[r2SCAN+rVV10] Ba2TiSe4 [P2_1/m, No. 11], (1 0 -1) face, Ba termination above Se: average surface stress (fxx + fyy)/2 (positive in tension) = 0.1 N/m
[r2SCAN+rVV10] Ca3Bi2Te6 [R-3m, No. 166], (0001) face, Te termination above Bi: surface energy γ = 0.14 J/m²
[HSE06] HfVF6 [C2/m, No. 12], (1 0 0) face, a half layer of F termination above 2 F and HfV, from the bulk band edges: electron affinity (EA) = 1.96 eV
[HSE06] Ni(O2)2F2 [Pca2_1, No. 29], (0 1 0) face, a half layer of O termination above O, F, Ni, O, OF, OF, O, Ni, F, O, 2 O and O, from the bulk band edges: ionization potential = 8.16 eV
[r2SCAN+rVV10] In2Sn2S3 [C2/c], (110) surface, ending in In over S: average surface stress (fxx + fyy)/2 (positive in tension) = -0.1 N/m
[r2SCAN] Ca4GeN4 [P2_1/c, No. 14], excess electron self-trapped as a small polaron (remark: no self-trapped carrier was found): self-trapping energy = 0.00 eV
[r2SCAN] Sr6HfO8 [Fm-3m, No. 225]: V/N = 17.3 Å3/atom
[r2SCAN with HSE06 band edges] YCuS2 [Pnma, No. 62], Zr-on-Y substitution (ZrY), in the growth that favours it most: E_f(q = +1, EF = E_VBM) = -0.80 eV, E_f(q = 0, EF = E_VBM) = 1.07 eV, E_f(q = -1, EF = E_VBM) = 3.73 eV, E_f(q = -2, EF = E_VBM) = 6.54 eV, E_f(q = -3, EF = E_VBM) = 9.65 eV
[HSE06] ScTaS4 [C2/m, No. 12]: calculated monolayer energy gap = 0.83 eV
[r2SCAN] Ga27As26N [P1], (10-1) surface, ending in Ga over Ga8As9 and, on the other side, ending in Ga9As8N over Ga: surface energy γ̄ (mean of top and bottom surfaces) = 0.71 J/m², isotropic part of the mean tensile surface stress = 0.5 N/m
[r2SCAN+rVV10] Cu0.367Pb0.633S [Fm-3m, No. 225], random-alloy phase (remark: The cell didn't keep the structure that is given, since its atoms moved up to 2.2 Å from their sites and it was strained by 5%, so its values are those of a distorted form): mean abs. μ_spin in Cu spheres = 0.11 μ_B
[r2SCAN+U] Sr2FeSbO6 [I4/m, No. 87], (1 1 0) face, O termination above FeSbO2, from the bulk band edges: ionization potential = 6.15 eV